[MS2] Mg2STe [R3m] (remark: doubtful: it includes the strain energy of another functional's geometry): energy of formation = -1.18 eV/atom
[r2SCAN meta-GGA] cubic AlSbO3 [Pm-3m, cubic]: energy of formation = -1.98 eV/atom
[DFT-LDA] monoclinic CoNiGeSi [Pm, monoclinic], superlattice, 2/2 stacking (remark: doubtful: it includes the strain energy of another functional's geometry): energy of formation = -0.47 eV/atom
[rSCAN] orthorhombic ordered PdGe0.5Si0.5 [Pmc2_1, orthorhombic] (remark: doubtful: it includes the strain energy of another functional's geometry): energy of formation = -0.44 eV/atom
[DFT-LDA] HfTaNb2C4 [P-6m2], 1 + 1 superlattice (remark: doubtful: it includes the strain energy of another functional's geometry): energy of formation = -0.48 eV/atom
[DFT (PBE)] hexagonal Cu6GaSn [P-6m2, hexagonal], superlattice, 1/1 stacking: energy of formation = -0.03 eV/atom
[DFT-LDA] Sc4AlInN6 [Pmmm], 1 + 1 superlattice (remark: doubtful: it includes the strain energy of another functional's geometry): energy of formation = -1.77 eV/atom
[LAK] hexagonal NiSn [P6_3/mmc, hexagonal] (remark: doubtful: it includes the strain energy of another functional's geometry): energy of formation = -0.03 eV/atom; vs experimental value: NiSn (phase not stated): formation enthalpy = -62.7 kJ/mol (298 K)
[r2SCAN meta-GGA] monoclinic Pd4SnPbGe2 [Pm, monoclinic], superlattice, 1/1 stacking: energy of formation = -0.40 eV/atom
[AM05] CuPt-ordered GaAs0.5Sb0.5 (remark: doubtful: it includes the strain energy of another functional's geometry): energy of formation = -0.20 eV/atom
[PET-MAD-S 1.6 (machine-learned potential)] hexagonal LiScSeS [P-6m2, hexagonal], superlattice, 1/1 stacking: energy of formation = -1.76 eV/atom
[MACE-MPA-0 (machine-learned potential)] hexagonal YFeCuNi3 [P-6m2, hexagonal]: energy of formation = -0.23 eV/atom
[DFT-LDA] LiAgPdO2 [Imm2] (remark: doubtful: it includes the strain energy of another functional's geometry): energy of formation = -0.95 eV/atom
[DFT-LDA] PdPtAu2 [P-6m2], 3 + 3 superlattice: energy of formation = 0.01 eV/atom
[MACE-MPA-0 (machine-learned potential)] rhombohedral ScInAlGaO6 [R3, rhombohedral], superlattice, 1/1 stacking: energy of formation = -2.60 eV/atom
[WC] hexagonal TaSiC2 [P6_3mc, hexagonal] (remark: doubtful: it includes the strain energy of another functional's geometry): energy of formation = 0.06 eV/atom
[DFT (PBE)] cubic BaZrO3 [Pm-3m]: energy of formation = -3.29 eV/atom; vs experimental value: formation enthalpy = -1779.4 kJ/mol
[DFT (PBEsol)] trigonal ordered MnSb0.5As0.5 [P-3m1, trigonal], superlattice, 2/2 stacking: energy of formation = -0.08 eV/atom
[PW91] TiWCo4Al2 [P4/mmm], 1 + 1 superlattice (remark: doubtful: it includes the strain energy of another functional's geometry): energy of formation = -0.32 eV/atom
[DFT-LDA] AgCuAl [I4mm] (remark: doubtful: it includes the strain energy of another functional's geometry): energy of formation = -0.11 eV/atom
[r2SCAN meta-GGA] orthorhombic ordered AgAl0.5In0.5Te2 [P222_1, orthorhombic], superlattice, 2/2 stacking: energy of formation = -0.40 eV/atom
[PET-OMAD-S (machine-learned potential)] HgPbMg2Se4 [P3m1], 1 + 1 superlattice: energy of formation = -0.70 eV/atom
[PET-MAD-S 1.6 (machine-learned potential)] hexagonal HfMoN2 [P-6m2, hexagonal]: energy of formation = -1.05 eV/atom
[MACE-MPA-0 (machine-learned potential)] orthorhombic ordered In0.5Ga0.5P0.5As0.5 [Pmm2, orthorhombic]: energy of formation = -0.29 eV/atom